Q: What does DFT (PBE) give for IrPd2NiGe2 (P-4m2) (+0.8% [001] uniaxial strain)?
A: The mean density of states in a window of roughly ±0.2 eV centred on EF is 0.383 states/eV per atom, the E_strain is 0.470 meV atom⁻¹ and the uniaxial stress (tension positive) is 1.429 GPa.

Q: What does DFT (PBEsol) give for La2Pt3Pd3 (P-4m2) ((100)-plane biaxial strain: -2%) (remark: doubtful)?
A: The mean density of states in a window of roughly ±0.2 eV centred on EF is 0.470 states/eV per atom.

Q: What does r2SCAN meta-GGA give for Mg3Ir (P6_3/mmc)?
A: The mean density of states in a window of roughly ±0.2 eV centred on EF is 0.303 states/eV per atom.

Task: estimate the DFT (PBEsol) result for PtAgCuAl (Pmmm).
Answer: mean density of states in a window of roughly ±0.2 eV centred on EF 0.376 states/eV per atom and average Fermi velocity 7.019 10⁵ m/s

Q: What does revPBE give for W4Cu3 (Fmm2)?
A: The mean density of states in a window of roughly ±0.2 eV centred on EF is 0.652 states/eV per atom.

Q: What does PBEsol+SOC give for rock-salt TiC (Fm-3m)?
A: The mean density of states in a window of roughly ±0.2 eV centred on EF is 0.153 states/eV per atom and the average Fermi velocity is 5.480 10⁵ m/s.

Q: What does DFT (PBE) give for Ta2W2CN3 (P4/mmm) (at 8 gigapascals)?
A: The mean density of states in a window of roughly ±0.2 eV centred on EF is 0.531 states/eV per atom.

Q: What does DFT (PBEsol) give for MnFe2 (Cmme)?
A: The mean density of states in a window of roughly ±0.2 eV centred on EF is 1.279 states/eV per atom, the spin polarization near the Fermi level is 47.31 % and the maximum local spin moment is 2.157 Bohr magnetons.

Q: What does DFT (PBE) give for ordered Sn0.625Si0.375 (P3m1) (at 2 gigapascals)?
A: The mean density of states in a window of roughly ±0.2 eV centred on EF is 0.480 states/eV per atom.

Task: estimate the DFT-LDA result for WC-type niobium nitride (+1% [0001] uniaxial strain).
Answer: mean density of states in a window of roughly ±0.2 eV centred on EF 0.116 states/eV per atom, E_strain 2.498 meV atom⁻¹ and uniaxial stress (tension positive) 7.648 GPa

Q: What does DFT (PBEsol) give for PtPdSi2 (Pmn2_1) (-2% [100] uniaxial strain)?
A: The mean density of states in a window of roughly ±0.2 eV centred on EF is 0.235 states/eV per atom, the E_strain is 2.371 meV atom⁻¹ and the uniaxial stress (tension positive) is -2.635 GPa.

Q: What does AM05 give for Pt6GeSi2 (P31m) ((0001)-plane biaxial strain: +1.5%) (remark: doubtful: the cell's symmetry or starting geometry may have kept it from a lower structure)?
A: The mean density of states in a window of roughly ±0.2 eV centred on EF is 0.183 states/eV per atom.

Task: estimate the DFT (PBE) result for CuIn4 (Ccce).
Answer: mean density of states in a window of roughly ±0.2 eV centred on EF 0.387 states/eV per atom

Q: What does DFT (PBE) give for CrNi6Al (P4/mmm)?
A: The mean density of states in a window of roughly ±0.2 eV centred on EF is 1.140 states/eV per atom, the spin polarization near the Fermi level is 60.41 % and the maximum local spin moment is 1.698 Bohr magnetons.

Q: What does DFT (PBE) give for Ni2CuSn (Ama2) (+1% biaxial strain in the (001) plane, other dimensions held)?
A: The mean density of states in a window of roughly ±0.2 eV centred on EF is 0.658 states/eV per atom, the E_strain is 3.137 meV atom⁻¹ and the mean in-plane stress (negative in compression) is 3.379 GPa.

Task: estimate the RPBE result for GaAl2 (C2/c) (at 16 gigapascals).
Answer: mean density of states in a window of roughly ±0.2 eV centred on EF 0.347 states/eV per atom

Task: estimate the DFT (PBEsol) result for CoPdSi2 (P2_1).
Answer: mean density of states in a window of roughly ±0.2 eV centred on EF 0.424 states/eV per atom

Q: What does r2SCAN meta-GGA give for titanium disilicide (TiSi2) (Fm-3m)?
A: The mean density of states in a window of roughly ±0.2 eV centred on EF is 0.675 states/eV per atom, the average Fermi velocity is 5.505 10⁵ m/s, the spin polarization near the Fermi level is 31.06 % and the maximum local spin moment is 0.594 Bohr magnetons.

Q: What does r2SCAN meta-GGA give for CrW2CN2 (Imm2) (remark: not the ground state)?
A: The mean density of states in a window of roughly ±0.2 eV centred on EF is 0.364 states/eV per atom, the spin polarization near the Fermi level is 29.16 % and the maximum local spin moment is 2.698 Bohr magnetons.

Q: What does DFT (PBEsol) give for Zr2TaNb2N5 (R3m) ((0001)-plane biaxial strain: -0.75%)?
A: The mean density of states in a window of roughly ±0.2 eV centred on EF is 0.409 states/eV per atom, the E_strain is 1.836 meV atom⁻¹ and the mean in-plane stress (negative in compression) is -3.168 GPa.

Task: estimate the WC result for LiAuAgAl (F-43m).
Answer: mean density of states in a window of roughly ±0.2 eV centred on EF 0.264 states/eV per atom and average Fermi velocity 12.14 10⁵ m/s

Task: estimate the DFT-LDA result for PtSSe (P-3m1) (remark: doubtful).
Answer: mean density of states in a window of roughly ±0.2 eV centred on EF 0.203 states/eV per atom

Q: What does DFT (PBE) give for D022 TaPd3 (I4/mmm)?
A: The mean density of states in a window of roughly ±0.2 eV centred on EF is 0.377 states/eV per atom and the average Fermi velocity is 5.134 10⁵ m/s.

Task: estimate the LAK result for Si4GeC3 (P-43m) (remark: doubtful).
Answer: mean density of states in a window of roughly ±0.2 eV centred on EF 0.083 states/eV per atom

Q: What does r2SCAN meta-GGA give for VWN2Se2 (P4mm) (in the unit cell of SnWN2Se2)?
A: The mean density of states in a window of roughly ±0.2 eV centred on EF is 0.438 states/eV per atom.

Q: What does r2SCAN meta-GGA give for ordered Sn0.5Si0.5Ge2Pb (Amm2) ((010)-plane biaxial strain: -1.5%) (remark: doubtful: the average over energy may be far from the value at the Fermi level itself, and can even change the other way)?
A: The mean density of states in a window of roughly ±0.2 eV centred on EF is 0.066 states/eV per atom.

Q: What does DFT (PBE) give for ordered Sn0.25Si0.25Ge0.5 (P-4m2) ((100)-plane biaxial strain: -0.75%)?
A: The mean density of states in a window of roughly ±0.2 eV centred on EF is 0.025 states/eV per atom, the E_strain is 1.280 meV atom⁻¹ and the mean in-plane stress (negative in compression) is -0.991 GPa.

Task: estimate the SCAN result for Nb (Im-3m).
Answer: mean density of states in a window of roughly ±0.2 eV centred on EF 1.474 states/eV per atom and average Fermi velocity 5.765 10⁵ m/s

Task: estimate the DFT (PBE) result for CuAl7 (C2/m) (at 3 gigapascals).
Answer: mean density of states in a window of roughly ±0.2 eV centred on EF 0.367 states/eV per atom

Task: estimate the revPBE result for Ti4HgPbC2 (P-6m2) ((11-20)-plane biaxial strain: -0.5%).
Answer: mean density of states in a window of roughly ±0.2 eV centred on EF 0.390 states/eV per atom

Task: estimate the WC result for breithauptite (nickel antimonide).
Answer: mean density of states in a window of roughly ±0.2 eV centred on EF 0.506 states/eV per atom and average Fermi velocity 6.102 10⁵ m/s

Task: estimate the r²SCAN+D3(BJ) result for VHf3N4 (R-3m) (at 1.5 gigapascals).
Answer: mean density of states in a window of roughly ±0.2 eV centred on EF 0.432 states/eV per atom